- clean (110) facet of W, reaction Mo(PhEt)2 → C16H19Mo* + H* (by C-H scission; Mo(PhEt)2 = bis(ethylbenzene)molybdenum) at a full inhibitor layer of pyridine (bound by pyridine → C5H4N* + ½ H2; 4.7 per nm²), surface cell area 1.48 nm², p = 10 Pa: transition-state theory on optB88-vdW//r2SCAN+rVV10 (remark: not checked against measurements; a structure isn't fully relaxed; assumes that the H is carried off; the inhibitors move aside, over an unknown barrier; with estimated vibrations) log10 of net reaction events per site per second at 150 °C, disregarding competing reactions -14.1, log10 of net reaction events per site per second at 250 °C, disregarding competing reactions -12.0, log10 of net reaction events per site per second at 350 °C, disregarding competing reactions -10.5
- bare TiSi$_{2}$ (C54) (001), reaction MoO2Cl2 → MoOCl2* + O* at a full inhibitor layer of ethanol (bound by EtOH → C2H5O* + H*; 5.1 per nm²), surface cell area 1.57 nm², p = 10 Pa: transition-state theory on rev-vdW-DF2//r2SCAN+rVV10 (remark: not checked against measurements; from a constrained structure, not a true saddle; the inhibitors move aside, over an unknown barrier; the product can fall back, so it assumes a further step that takes 1 s; the slab has a lower form; the top may be a constrained point on the way into the layer; with estimated vibrations) log10 of net reaction events per site per second at 250 °C, disregarding competing reactions -1.3, log10 of net reaction events per site per second at 400 °C, disregarding competing reactions -2.9, log10 of net reaction events per site per second at 550 °C, disregarding competing reactions -4.9
- amorphous HfO$_{2}$ surface with an OH density of 6.7 nm⁻², reaction O-H* + MoCl5 → O-MoCl4* + HCl at a full inhibitor layer of 3-hexyne (bound by hexyne + H* → C6H11*; 2.5 per nm²), surface cell area 1.19 nm², p = 10 Pa: transition-state theory on optB88-vdW//r2SCAN+rVV10 (remark: not checked against measurements; an unconfirmed saddle; one patch of a glass that a learned potential made; the adsorbed precursor is ionized, so this holds only at about one per cell; with estimated vibrations) log10 of net reaction events per site per second at 250 °C, disregarding competing reactions -0.3, log10 of net reaction events per site per second at 400 °C, disregarding competing reactions -0.4, log10 of net reaction events per site per second at 550 °C, disregarding competing reactions -0.5
- amorphous Si$_{3}$N$_{4}$, surface groups: 4.3 NH$_{2}$/nm² + 4.3 NH/nm², reaction N-H* + Hf(MeCp)2Me(OMe) → N-Hf(MeCp)2(OMe)* + CH4 (Hf(MeCp)2Me(OMe) = methoxo(methyl)bis(methylcyclopentadienyl)hafnium), surface cell area 1.16 nm², p = 10 Pa: transition-state theory on r2SCAN+rVV10 (remark: this method missed its lab check on sticking probabilities; its edge-sharing tetrahedra may be unusually reactive; one patch of a glass that a learned potential made; the slab has a lower form; with estimated vibrations) log10 of net reaction events per site per second at 150 °C, disregarding competing reactions -4.9, log10 of net reaction events per site per second at 250 °C, disregarding competing reactions -4.8, log10 of net reaction events per site per second at 350 °C, disregarding competing reactions -4.8, log10 of net reaction events per site per second at 450 °C, disregarding competing reactions -4.8